Calculated properties

Formula, Functional, Remark, ΔG of reaction at 200 °C and 1 bar [kJ mol⁻¹], ΔG of reaction at 300 °C and 1 bar [kJ mol⁻¹], ΔG of reaction at 400 °C and 1 bar [kJ mol⁻¹]
the gas-phase protolysis TiBr4 + CH3CH(CH3)OH → Ti(CH3CH(CH3)O)Br3 + HBr, ωB97M-V//ωB97X-D3(BJ), this method missed its lab check on transition metals' reaction enthalpies, -26.1, -24.2, -22.3